{"formula": "amorphous In-Ga oxide (In:Ga = 1:2)", "case": "O atom (neighbours Ga at 1.91 Å (which has 4 O), Ga at 1.93 Å (5 O), In at 2.05 Å (5 O); 1.44 Å from the defect) at an O vacancy (charge +2; the missing O was bonded to 1 In and 2 Ga; nearest metals Ga at 1.7 Å, Ga at 2.0 Å, In at 2.5 Å, Ga at 3.0 Å and Ga at 3.0 Å)", "xc": "LAK on r2SCAN geometries", "remark": "such values missed their lab check; a learned potential made the glass", "quadrupole coupling C_Q of ¹⁷O [MHz]": 5.66, "field-gradient asymmetry η": 0.65}
{"formula": "indium gallium oxide (amorphous, 1 In per 5 Ga)", "case": "O atom (bonded to 3 Ga; 2.61 Å from the defect) at interstitial H (charge -1; as H on metal; nearest metals Ga at 1.6 Å, In at 2.0 Å, In at 3.3 Å, Ga at 3.4 Å and Ga at 3.5 Å)", "xc": "r2SCAN meta-GGA", "remark": "such values missed their lab check; a learned potential made the glass; usually not the lowest form at this charge", "quadrupole coupling C_Q of ¹⁷O [MHz]": 5.22, "field-gradient asymmetry η": 0.48}
{"formula": "indium gallium oxide (amorphous, 2 In per 1 Ga)", "case": "O atom (bonded to 2 In and 1 Ga; 3.35 Å from the defect) at an O vacancy holding one H (charge +1; as H on metal; the missing O was bonded to 4 In; nearest metals In at 2.2 Å, In at 2.2 Å, In at 2.4 Å, In at 2.6 Å and In at 3.6 Å)", "xc": "HSE06 on r2SCAN geometries", "remark": "such values missed their lab check; a learned potential made the glass", "quadrupole coupling C_Q of ¹⁷O [MHz]": 5.92}
{"formula": "a-In–Ga–Zn–O with cation ratio In:Ga:Zn = 1:2:1", "case": "O atom (bonded to 2 Ga and 1 Zn; to 1 In, 2 Ga and 1 Zn without the defect; 2.85 Å from the defect) at interstitial H (charge +1; as a hydroxyl; nearest metals Ga at 2.3 Å, Ga at 2.4 Å, In at 2.8 Å, Ga at 2.9 Å and In at 3.0 Å)", "xc": "HSE06 on r2SCAN geometries", "remark": "such values missed their lab check; a learned potential made the glass; includes a lasting rearrangement of the glass", "quadrupole coupling C_Q of ¹⁷O [MHz]": 5.21}
{"formula": "a-In–Ga–Zn–O with cation ratio In:Ga:Zn = 2:1:3", "case": "O atom (bonded to 2 In and 1 Ga; to 3 In and 1 Ga without the defect; 3.93 Å from the defect) at interstitial H (charge -1; as a hydroxyl; nearest metals Zn at 2.5 Å, In at 2.7 Å, Zn at 2.7 Å, Zn at 2.8 Å and In at 3.1 Å)", "xc": "LAK on r2SCAN geometries", "remark": "such values missed their lab check; a learned potential made the glass; metals trap two of the electrons, and in HSE06 such forms are almost never as stable as charge +1; includes a lasting rearrangement of the glass", "quadrupole coupling C_Q of ¹⁷O [MHz]": 4.22}
{"formula": "amorphous Ga-Zn oxide (Ga:Zn = 2:1)", "case": "O atom (bonded to 2 Ga and 1 Zn; 3.28 Å from the defect) at an O vacancy holding two H (charge +2; as one H on metal and a hydroxyl; the missing O was bonded to 2 Ga and 1 Zn; nearest metals Ga at 1.8 Å, Ga at 1.9 Å, Zn at 3.2 Å, Ga at 3.4 Å and Ga at 3.5 Å)", "xc": "LAK on r2SCAN geometries", "remark": "such values missed their lab check; a learned potential made the glass", "quadrupole coupling C_Q of ¹⁷O [MHz]": 5.04}
{"formula": "a-In–Ga–Zn–O with cation ratio In:Ga:Zn = 10:1:1", "case": "O atom (bonded to 4 In; 3.29 Å from the defect) at interstitial H (charge +1; as a hydroxyl; nearest metals Zn at 2.5 Å, In at 2.8 Å, In at 2.9 Å, In at 2.9 Å and In at 3.0 Å)", "xc": "r2SCAN meta-GGA", "remark": "such values missed their lab check; a learned potential made the glass; the sign means little, as η is near 1", "quadrupole coupling C_Q of ¹⁷O [MHz]": -1.42, "field-gradient asymmetry η": 0.95}
{"formula": "a-In–Ga–Zn–O with cation ratio In:Ga:Zn = 3:2:1", "case": "O atom (bonded to 2 In and 1 Ga; 3.06 Å from the defect) at an O vacancy holding one H (charge -1; as H on metal; the missing O was bonded to 2 In, 1 Ga and 1 Zn; nearest metals Ga at 2.1 Å, In at 2.1 Å, Zn at 2.5 Å, In at 2.5 Å and In at 3.6 Å)", "xc": "LAK on r2SCAN geometries", "remark": "such values missed their lab check; a learned potential made the glass; metals trap two of the electrons, and in HSE06 such forms are almost never as stable as charge +1; includes a lasting rearrangement of the glass", "quadrupole coupling C_Q of ¹⁷O [MHz]": 4.95}